DFT results

r2SCAN+rVV10 run on Ca1 La4 Se8 Y3 in R-3m finished: interband ε2 (0.5 eV) = 28, interband ε2 (0.75 eV) = 6.9, interband ε2 (1 eV) = 3.1, interband ε2 (1.25 eV) = 2.1, interband ε2 (1.5 eV) = 1.7, interband ε2 (2 eV) = 3.0
r2SCAN+rVV10 run on La4 S1 Se2 Zn1 in P2/m finished: interband ε2 (3 eV) = 3.4, interband ε2 (5 eV) = 6.0
r2SCAN run on C4 K1 O12 Tl3 in R32 finished: interband ε2 (3 eV) = 1.5, interband ε2 (5 eV) = 0.98
r2SCAN run on Ni3Co3S8 in R-3m finished: interband ε2 (0.5 eV) = 44, interband ε2 (0.75 eV) = 20, interband ε2 (1 eV) = 17, interband ε2 (1.25 eV) = 19, interband ε2 (1.5 eV) = 17, interband ε2 (2 eV) = 20
r2SCAN run on Cu2 Y1 in P6/mmm finished: interband ε2 (3 eV) = 9.9, interband ε2 (5 eV) = 4.7
r2SCAN run on Pd1 Rh1 Ta2 in I4/mmm finished: interband ε2 (0.5 eV) = 31, interband ε2 (0.75 eV) = 25, interband ε2 (1 eV) = 26, interband ε2 (1.25 eV) = 30, interband ε2 (1.5 eV) = 34, interband ε2 (2 eV) = 28
r2SCAN run on Ge1 Pd1 Te1 in Pca21 finished: interband ε2 (0.5 eV) = 15, interband ε2 (0.75 eV) = 26, interband ε2 (1 eV) = 26, interband ε2 (1.25 eV) = 32, interband ε2 (1.5 eV) = 39, interband ε2 (2 eV) = 32
r2SCAN run on Sc3Ru2RhSn3 in P-62m finished: interband ε2 (0.5 eV) = 71, interband ε2 (0.75 eV) = 19, interband ε2 (1 eV) = 18, interband ε2 (1.25 eV) = 16, interband ε2 (1.5 eV) = 14, interband ε2 (2 eV) = 19
r2SCAN run on Al2 Ba1 Pt1 in R-3m finished: interband ε2 (0.5 eV) = 25, interband ε2 (0.75 eV) = 21, interband ε2 (1 eV) = 23, interband ε2 (1.25 eV) = 20, interband ε2 (1.5 eV) = 11, interband ε2 (2 eV) = 6.7
r2SCAN run on Co3 Hf2 Sc1 in P4/mmm finished: interband ε2 (0.5 eV) = 25, interband ε2 (0.75 eV) = 12, interband ε2 (1 eV) = 9.8, interband ε2 (1.25 eV) = 10, interband ε2 (1.5 eV) = 13, interband ε2 (2 eV) = 12
r2SCAN run on Co1 Ga1 Hf1 Ni1 in F-43m finished: interband ε2 (3 eV) = 13, interband ε2 (5 eV) = 15
r2SCAN run on Cu5 La5 Ni2 in C2/m finished: interband ε2 (3 eV) = 9.5, interband ε2 (5 eV) = 5.5